Computed values

crystal & symmetry & case & functional & remark & density of states N(E) averaged over approximately EF ± 0.2 eV [states/eV per atom] \\
\hline
AlAu4Pd & Amm2 & (010) facet, 8.0 Å thick layer & r2SCAN meta-GGA & - & 0.401 \\
AlPt2Ti & - & (110) surface slab, approx. thickness 8 Å, Sn instead of the outermost Al & mBEEF & - & 0.733 \\
Pt4Mo5 & I4/mmm & (110) facet, 11.8 Å thick layer & HISS & - & 0.686 \\
Ag4CuIn & P4/mmm & (110) surface, 4.2 Å film & optPBE-vdW & doubtful & 0.393 \\
Sc5Cu4Al & P4/mmm & (101) surface, 12.6 Å film & DFT-LDA & doubtful & 0.941 \\
Ga3CoZr2 & - & (10-10) surface slab, thickness ≈ 9 Å, indices referred to the ordered cell, Al substituted for the outermost Ga & DFT-LDA & - & 0.902 \\
Cu2NiIr & P4mm & (110) facet, 5.5 Å thick layer & r²SCAN+rVV10 & - & 1.174 \\
ScTi3 & Cmcm & (001) surface, 4.7 Å film & TM & - & 1.585 \\